DFT results

[r²SCAN+rVV10] AgInZrTe4 (C2/m) (remark: without spin-orbit coupling): calculated energy gap = 0.2 eV